Computed values

hybrid DFT (HSE06) run on PtP2O6F2 in P-3 finished: calculated Eg^dir = 4.47 eV, calculated band-gap energy (incl. SOC) = 4.41 eV, calculated minimum direct band gap with spin-orbit coupling = 4.45 eV
hybrid DFT (HSE06) run on Tl2UPu2Se6 in C2/m finished: calculated energy gap = 1.90 eV